First-principles data

PBEsol run on cubic Cs2NaNF6 (#225), P = 6 GPa finished: electron band mass = 1.46 m0
vdW-DF-cx run on orthorhombic BaSrRhH5 (#44), [100] axis strained uniaxially by -2.4% finished: electron band mass = 0.64 m0
PBEsol run on tetragonal Cu2ScIn5P4S4 (#121) finished: electron band mass = 0.16 m0
HSE06+D3 run on triclinic C16H12N8S2 (#2) (remark: doubtful) finished: electron band mass = 5.13 m0
r²SCAN run on monoclinic distrontium stannate (#14), [010] axis strained uniaxially by +1.6% finished: electron band mass = 0.41 m0
HSE06+D3 run on monoclinic C10H8N2S2 (#14), P = 1 GPa finished: electron band mass = 1.39 m0
LDA run on CdAl4Sb4Se (R3m), +2.4% uniaxial strain along [11-20] finished: electron band mass = 0.09 m0
r2SCAN+D4 run on monoclinic C6H8As2 (#14) finished: electron band mass = 0.47 m0
TASK run on Cd5HgSTe5 (Pmm2) finished: electron band mass = 0.12 m0
PBEsol run on trigonal BaMgAg2As2O8 (#147), cell parameters taken from BaMgAg2V2O8 finished: electron band mass = 0.33 m0
r²SCAN run on monoclinic In3AsS3 (#8) finished: electron band mass = 0.14 m0
PBEsol run on tetragonal AlBN2 (#115), under biaxial strain of +1.5% in the (110) plane finished: electron band mass = 0.42 m0